When the Y interstitial in elemental silicon-I (charge 0, spin 3/2, about Td symmetry, nucleus: Si with 4 Si at 2.35 to 2.36 Å, 8.07 Å from the atom with the most spin, mean of 24 alike) is calculated with r²SCAN on HSE06 geometries (remark: the ground state is unsure; probably depends on the cell's size), the local spin population from Voronoi analysis is 0.008 electrons.
We ran DD-PBE0 on HSE06 geometries on interstitial F next to interstitial H in monoclinic HfO2 [P21/c] (charge -1, spin 1/2, about C1 symmetry, nucleus: Hf with 7 O at 2.07 to 2.25 Å, 3.19 Å from the atom with the most spin) (remark: this charge is never the stable one) and found that its local spin population from Voronoi analysis is 0.158 electrons.
When Y on Si's site in 4H-SiC [P63mc] (4H polytype, charge 0, spin 1/2, on the quasi-cubic site of Si, about Cs symmetry, nucleus: C with 4 Si at 1.86 to 1.89 Å, 2.91 Å from the atom with the most spin, mean of 2 alike) is calculated with r²SCAN on HSE06 geometries, the local spin population from Voronoi analysis is 0.014 electrons.
When Ge on Si's site next to interstitial H in beta-Si3N4 [P63/m] (charge 0, spin 1/2, about Cs symmetry, nucleus: Si with 4 N at 1.71 to 1.74 Å, 2.91 Å from the atom with the most spin, mean of 2 alike) is calculated with r²SCAN on HSE06 geometries (remark: this charge is never the stable one), the local spin population from Voronoi analysis is 0.001 electrons.
We ran HSE06 on a F substitutional on O neighboring a Si vacancy defect in low quartz (silicon(IV) oxide) (charge -2, spin 1/2, about C1 symmetry, nucleus: F with 1 Si at 1.57 Å, part of the defect, 2.68 Å from the atom with the most spin) (remark: HSE06, which gave the structure, may spread the hole too far) and found that its local spin population from Voronoi analysis is -0.002 electrons.
We ran DD-PBE0 on HSE06 geometries on an O vacancy defect in sinoite (disilicon dinitride oxide) (charge +1, spin 1/2, about Cs symmetry, nucleus: Si with 3 N at 1.69 to 1.70 Å, with the most spin, mean of 2 alike) (remark: this charge is never the stable one) and found that its local spin population from Voronoi analysis is 0.311 electrons.